Q: What does r2SCAN+rVV10 with HSE06 band edges give for a film of barium telluride (100) on RbLaO2(10-11), coincidence cell 2?
A: The valence-band edge of BaTe above that of RbLaO2 is 1.65 eV and the conduction-band edge of BaTe above that of RbLaO2 is -1.06 eV.

Task: estimate the r2SCAN+rVV10 with HSE06 band edges result for a film of rubidium calcium fluoride (100) on zinc indium telluride (100).
Answer: valence-band edge of RbCaF3 above that of ZnIn2Te4 -2.54 eV and conduction-band edge of RbCaF3 above that of ZnIn2Te4 4.73 eV

Task: estimate the r2SCAN+rVV10 with HSE06 band edges result for a film of silica(100) [P41212] on gallium arsenide (110).
Answer: valence-band edge of SiO2 above that of GaAs -3.47 eV and conduction-band edge of SiO2 above that of GaAs 2.78 eV

Q: What does r2SCAN+rVV10 with HSE06 band edges give for P21/c Bi2O3(010) on P2/c GdTaO4(001), fit 2 (remark: 4f levels left out)?
A: The valence-band edge of Bi2O3 above that of GdTaO4 is 1.66 eV and the conduction-band edge of Bi2O3 above that of GdTaO4 is -0.883 eV.

Q: What does r2SCAN+rVV10 with HSE06 band edges give for Fm-3m NaBr(100) on Fddd SrN6(011)?
A: The valence-band edge of NaBr above that of SrN6 is -0.172 eV and the conduction-band edge of NaBr above that of SrN6 is 0.252 eV.

Task: estimate the r2SCAN+rVV10 with HSE06 band edges result for a film of barium selenide (100) on BaMg2Bi2(10-11).
Answer: valence-band edge of BaSe above that of BaMg2Bi2 -2.30 eV and conduction-band edge of BaSe above that of BaMg2Bi2 -0.201 eV

Task: estimate the r2SCAN+rVV10 with HSE06 band edges result for a film of potassium chloride (100) on TbNiSb(100) (remark: 4f levels left out).
Answer: valence-band edge of KCl above that of TbNiSb -5.63 eV and conduction-band edge of KCl above that of TbNiSb 0.514 eV

Q: What does r2SCAN+rVV10 with HSE06 band edges give for Fm-3m MgO(100) on Pmn21 AgCu2PS4(010)?
A: The valence-band edge of MgO above that of AgCu2PS4 is -0.594 eV and the conduction-band edge of MgO above that of AgCu2PS4 is 3.61 eV.